First-principles data

wurtzite AlN (P63mc), Co migration by the interstitial mechanism, path: the lowest for long-range travel within one plane, charge +1 by DFT-r2SCAN (remark: the supercell may bias an open shell's anisotropy; not checked against measurements) → migration barrier at a hydrostatic volume change of -1.5% 1.709 eV, migration barrier at a hydrostatic volume change of +1.5% 1.449 eV, migration barrier at -2% biaxial strain in the (001) plane 1.530 eV, migration barrier at +2% biaxial strain in the (001) plane 1.555 eV, migration barrier at -1% strain under uniaxial stress along [100] in the most favourable orientation 1.549 eV, migration barrier at +1% strain under uniaxial stress along [100] in the most favourable orientation 1.567 eV